First-principles data

At the r2SCAN level, IrCuSn$_{4}$ in I4/mcm, No. 140 shows a formation energy per atom of -0.06 eV/atom.
According to r2SCAN, Cu$_{6}$Au$_{2}$Al in C2/m, No. 12 has a reflectivity for light of wavelength 450 nm of 55 %, a reflectivity for light of wavelength 550 nm of 69 %, a reflectivity for light of wavelength 633 nm of 78 % and a reflectivity for light of wavelength 650 nm of 79 %.
According to r2SCAN, VNi2Al3 in P4/mmm has a formation energy per atom of -0.55 eV/atom.
At the r2SCAN level, Ca2ScNpN4 in P2/m shows a spin splitting between the valence band edges of 1.21 eV and a spin splitting between the conduction band edges of 0.18 eV.